We ran G0W0@ωB97X-D3(BJ)//ωB97X-D3(BJ) on gaseous Co(SiH3)(CO)2 (name: dicarbonyl(silyl)cobalt) (remark: not checked against measurements; a ground state's spin is unsure) and found that its ionization energy of occupied level 13, counted from the highest, degenerate levels grouped is 11.3 eV, its ionization energy of occupied level 14, counted from the highest, degenerate levels grouped is 15.5 eV, its ionization energy of occupied level 15, counted from the highest, degenerate levels grouped is 15.8 eV, its ionization energy of occupied level 16, counted from the highest, degenerate levels grouped is 16.5 eV, its ionization energy of occupied level 17, counted from the highest, degenerate levels grouped is 16.6 eV and its ionization energy of occupied level 18, counted from the highest, degenerate levels grouped is 16.8 eV.